{"formula": "Sc5CN4", "sg": "I4/m", "xc": "HSE12s", "DOS near E_F (about ±0.4 eV) [states/eV per atom]": 0.227}
{"formula": "D019 WIr3", "case": "substitutional magnesium on the iridium site (MgIr), site fraction 1/18", "xc": "hybrid DFT (HSE06)", "DOS near E_F (about ±0.4 eV) [states/eV per atom]": 0.419}
{"formula": "cubic Ga2 O1 Sc6", "sg": "Fm-3m", "case": "neutral nitrogen at an interstitial site (N_i), 36-atom simulation cell", "xc": "hybrid DFT (HSE06)", "DOS near E_F (about ±0.4 eV) [states/eV per atom]": 0.735}
{"formula": "monoclinic Al6 Ru5", "sg": "C2/m", "case": "neutral interstitial ruthenium (Ru_i), 33-atom simulation cell", "xc": "r2SCAN+D3(BJ)-ATM", "DOS near E_F (about ±0.4 eV) [states/eV per atom]": 0.683}
{"formula": "triclinic Ag1 Cu3 Ge2 S6", "sg": "P1", "xc": "BEEF-vdW", "DOS near E_F (about ±0.4 eV) [states/eV per atom]": 0.137}
{"formula": "tetragonal La2 Mg1 O1 Y1", "sg": "P4/mmm", "case": "substitutional sulfur on the oxygen site (SO), site fraction 1/6", "xc": "DFT (r2SCAN)", "DOS near E_F (about ±0.4 eV) [states/eV per atom]": 0.833}
{"formula": "monoclinic Ir", "sg": "C2/m", "xc": "r2SCAN+SOC", "DOS near E_F (about ±0.4 eV) [states/eV per atom]": 1.022}
{"formula": "hexagonal B8 Mg1 Ta3", "sg": "P6/mmm", "case": "neutral hydrogen at an interstitial site (H_i), 48-atom simulation cell", "xc": "OFR2", "DOS near E_F (about ±0.4 eV) [states/eV per atom]": 0.217}